Computed values

- alpha-quartz silicon(IV) oxide, point defect Nb(Si), charge -1, spin 1, about C2 symmetry, nucleus: O with 1 Si at 1.58 Å and 1 Nb at 1.97 Å, 1.97 Å from the atom with the most spin, mean of 2 alike: r²SCAN on HSE06 geometries (remark: in a test radical the isotropic part was over 25% off the all-electron value) isotropic hyperfine interaction with the oxygen-17 nucleus -0.44 MHz, ¹⁷O dipolar hyperfine coupling T (A∥ = a_iso + 2T) -2.04 MHz
- m-hafnium(IV) oxide, N(O)-Mg(Hf) pair, charge +2, spin 1/2, on the O site with 3 Hf at a mean 2.08 Å, about C1 symmetry, nucleus: O with 1 N at 1.36 Å and 2 Hf at 2.15 to 2.26 Å, 1.36 Å from the atom with the most spin: r²SCAN on HSE06 geometries (remark: in a test radical the isotropic part was over 25% off the all-electron value) isotropic hyperfine interaction with the oxygen-17 nucleus -19.2 MHz, ¹⁷O dipolar hyperfine coupling T (A∥ = a_iso + 2T) -24.0 MHz